Computed values

Within ωB97X-D3(BJ), gaseous MeNHNH2 (name: methylhydrazine) is found to have a Hirshfeld partial charge on the CH3 unit of 0.04 e, a Hirshfeld partial charge on the NH unit of -0.05 e and a Hirshfeld partial charge on the NH2 unit of 0.01 e.

Within ωB97X-D3(BJ), gaseous EtSH⁺ (doublet, cation of: ethanethiol) is found to have a Hirshfeld partial charge on the CH3 unit of 0.15 e, a Hirshfeld partial charge on the CH2 unit of 0.19 e, a Hirshfeld partial charge on the SH unit of 0.66 e, a Hirshfeld N_α − N_β for the CH3 group of 0.01, a Hirshfeld N_α − N_β for the CH2 group of 0.13 and a Hirshfeld N_α − N_β for the SH group of 0.86.